DFT results

[r2SCAN] Y₂BrF₅ [P-3, trigonal]: bulk modulus = 41 GPa
[LDA] Sn impurity in strained Si(001) under H (ε = +3%, Δμ_H = −0.38 eV): surface energy = 0.680 J/m², distance to a phase boundary = 0.15 eV, segregation energy = -0.166 eV